First-principles data

α-quartz SiO₂ (P3₂21), C_Si–Mg_Si complex, charge -1, spin 1/2, about C1 symmetry, nucleus: O with 1 Si at 1.66 Å, with the most spin by r2SCAN on HSE06 geometries -> ¹⁷O quadrupolar coupling constant CQ -15.0 MHz, atomic spin population (Voronoi partitioning) 0.893 electrons
elementary step H₂O* → OH* + H* on the Si termination of tetragonal MoSi₂(112) at 12.1 nm⁻² O precoverage, 1.24 nm² cell by optB88-vdW//rev-vdW-DF2 (remark: not checked against measurements; the surface itself rearranges; the layer rearranges into a higher form than its reference, and a lower one may exist; the layer has a lower arrangement that the search missed; may include a further rebuilding of the surface) -> surface reaction energy ΔE, each adsorbate in its own cell -0.80 eV
ullmannite-type PdSbTe, r2SCAN structure by GGA-PBEsol -> ballistic conductance per unit area across the (001) plane 0.400 ×10¹⁵ S/m², ballistic conductance per unit area across the (110) plane 0.365 ×10¹⁵ S/m², ballistic conductance per unit area across the (111) plane 0.370 ×10¹⁵ S/m²
a-Al₂O₃ slab with 7.2 surface OH per nm², reaction Ru(tmm)(CO)3 → Ru(tmm)(CO)2* + CO (Ru(tmm)(CO)3 = tricarbonyl(trimethylenemethane)ruthenium) at a full inhibitor layer of ethanol (bound by EtOH + OH* → C2H5O* + H2O; 5.4 per nm²), less one molecule per cell,, 1.11 nm² cell, gas at 10 Pa by transition-state theory on ωB97M-V//r2SCAN+rVV10 (remark: not checked against measurements; a product has no bond to the surface, and might desorb; no saddle was found; one patch of a glass that a learned potential made; the products lie above the transition state; the slab has a lower form; with estimated vibrations) -> log10 of the site-normalized net reaction rate in s⁻¹ at 150 °C, with competing channels neglected -17.3, log10 of the site-normalized net reaction rate in s⁻¹ at 250 °C, with competing channels neglected -13.9, log10 of the site-normalized net reaction rate in s⁻¹ at 350 °C, with competing channels neglected -11.5
dissociative (e,2e) reaction of gas-phase OsI₂ leading to neutral OsI and the I⁺ ion by ωB97M-V//ωB97X-D3(BJ) (remark: not checked against measurements; includes a large, rough spin-orbit shift) -> thermochemical threshold Eth(0 K) 13.23 eV
amorphous In-Ga-Zn oxide (In:Ga:Zn = 1:3:2), O atom (bonded to 1 In, 1 Ga and 2 Zn; 3.68 Å from the defect) at interstitial H (charge +1; as a hydroxyl; nearest metals Zn at 2.5 Å, In at 2.7 Å, Zn at 2.8 Å, Ga at 3.0 Å and Zn at 3.0 Å) by r²SCAN (remark: not checked against measurements; a learned potential made the glass; without the cell's charged background, about 0.2 eV higher per unit of positive charge; with the core hole its sign may differ) -> O 1s BE shift (initial state only) vs. mean O BE of the defect-free film 0.36 eV, ΔEB(O 1s, initial state) with respect to the same site in the defect-free cell 0.09 eV
*CH₂CHO → *CHCHO + *H over Cu(111) by RPBE//rev-vdW-DF2 (remark: not checked against measurements) -> surface reaction energy ΔE, each adsorbate in its own cell 0.37 eV
CH3NH2 adsorbed on Si-terminated HfSi(210) (axes b < c < a) by RPBE//rev-vdW-DF2 (remark: the same calculation in rev-vdW-DF2 missed its lab check) -> chemisorption or physisorption energy (negative if bound) -0.91 eV, ΔEf (vs. CH₄(g), NH₃(g), H₂(g)) 0.25 eV
C–Pb pair (neutral atoms, isolated), lowest electronic state found, relative to the separate atoms by scalar-relativistic CCSD(T) (remark: not checked against measurements) -> V(r = 0.7 Å) 265.4 eV
clean Ru(0001) surface, reaction [C8H10N]* + Ru(EtCp)2 → EtCp* + [C8H10N]Ru(EtCp)* (Ru(EtCp)2 = bis(ethylcyclopentadienyl)ruthenium) at a full inhibitor layer of N,N-dimethylaniline (bound by PhNMe2 → C8H10N* + ½ H2; 1.9 per nm²), 1.57 nm² cell by optB88-vdW//r2SCAN+rVV10 (remark: not checked against measurements; a structure isn't fully relaxed; from a constrained structure, not a true saddle) -> saddle-point energy relative to the isolated reactants 5.79 eV, Ea from the adsorbed state 6.77 eV
low-density amorphous InGaZnO₄ (4.75 g/cm³), O atom (bonded to 4 Zn; 3.66 Å from the defect) at interstitial H (charge -1; as a hydroxyl; nearest metals Zn at 2.3 Å, Ga at 2.3 Å, In at 2.6 Å, In at 2.8 Å and In at 2.8 Å) by r²SCAN (remark: not checked against measurements; a learned potential made the glass; it may ionize in a larger cell; metals trap two of the electrons, and in HSE06 such forms are almost never as stable as charge +1; includes a lasting rearrangement of the glass; without the cell's charged background, about 0.2 eV higher per unit of positive charge; with the core hole its sign may differ) -> O 1s BE shift (initial state only) vs. mean O BE of the defect-free film -0.05 eV, ΔEB(O 1s, initial state) with respect to the same site in the defect-free cell 0.01 eV
H/Si(001)-(2×1) with ε∥ = −1.5%, reaction Si2H6(g) + H* → SiH3* + SiH4(g) (exchange with a surface group; the molecule's Si atom gives one of its own H atoms to the leaving group, and takes the surface's) at a surface Si atom, 2.29 nm² cell by transition-state theory on ωB97M-V//r2SCAN+rVV10 (remark: not checked against measurements) -> log₁₀ of the first-order rate constant for reaction from the adsorbed state, in s⁻¹, at 800 °C 4.0, log₁₀ of the first-order rate constant for reaction from the adsorbed state, in s⁻¹, at 1000 °C 5.3